DFT results

Al1 B1 Ga1 P3 [P6_3mc, No. 186]
functional: PBE+D3(BJ)
formation energy: 0.09 eV per atom

Nb1 S8 Sn3 [P-6m2, No. 187]
functional: PBE
remark: doubtful: it includes the strain energy of another functional's geometry
formation energy: -0.24 eV per atom

Na1 P4 Sc1 Zn4 [P2/m, No. 10]
functional: r2SCAN
formation energy: -0.66 eV per atom

Ti2HfVSi8 [C222]
functional: rev-vdW-DF2
formation energy: -0.50 eV per atom

W2TiIrO8 [Cmm2]
functional: PBEsol
formation energy: -1.98 eV per atom

ordered Ga0.6Al0.4As0.4Sb0.6 [R3m, No. 160]
functional: PBE+D3
formation energy: -0.26 eV per atom

Ag1 Au1 Cd2 [Pmm2, No. 25]
functional: MACE-MPA-0 (machine-learned potential)
formation energy: -0.13 eV per atom

ordered Sn0.375Ge0.625 [Pmm2, No. 25]
functional: PBEsol
formation energy: 0.05 eV per atom

BaSrHfNbO6 [Pmmm]
functional: r2SCAN
remark: doubtful: it includes the strain energy of another functional's geometry
formation energy: -3.36 eV per atom

AlBN2 [C2/m]
functional: rVV10
formation energy: -0.91 eV per atom

CoCuAl2 [P2/m]
functional: MACE-MPA-0 (machine-learned potential)
formation energy: -0.19 eV per atom

C5 Ge1 Pb4 [R3m, No. 160]
functional: LDA
formation energy: 1.28 eV per atom

Mg2Hg6SeSTe6 [R3m]
functional: PET-OMat-S (machine-learned potential)
formation energy: -0.35 eV per atom

Ag3 Cu2 Ni1 Sn2 [R3m, No. 160]
functional: PBE
remark: doubtful: it includes the strain energy of another functional's geometry
formation energy: 0.14 eV per atom

S3 Se1 Sn1 W1 [P3m1, No. 156]
functional: rev-vdW-DF2
formation energy: -0.38 eV per atom

ordered LaGa0.5Al0.5O3 [C2/m, No. 12]
functional: LDA
formation energy: -3.45 eV per atom

delta-TiN
functional: PBEsol
formation energy: -2.18 eV per atom
measured: formation enthalpy -336 kJ/mol (NaCl type, 298 K)

ordered MgSe0.25Te0.75 [Pmm2, No. 25]
functional: PBEsol
formation energy: -0.91 eV per atom

Hf1 Pt1 Si2 [Pmma, No. 51]
functional: r2SCAN
formation energy: -0.62 eV per atom

Al2 B2 W1 [Imm2, No. 44]
functional: PBE
remark: doubtful: it includes the strain energy of another functional's geometry
formation energy: 0.12 eV per atom

Cd2Sb2Te5 [P-3m1]
functional: PBE+D3(BJ)
formation energy: -0.20 eV per atom

InAlGaN3 [Cm]
functional: PET-MAD-S 1.6 (machine-learned potential)
formation energy: -0.75 eV per atom

TaV2MoS6 [R3]
functional: PBEsol
remark: not the ground state; doubtful: it includes the strain energy of another functional's geometry
formation energy: -0.92 eV per atom

Bi1 Se4 Ta1 [P-6m2, No. 187]
functional: PBE+D3(BJ)
formation energy: -0.33 eV per atom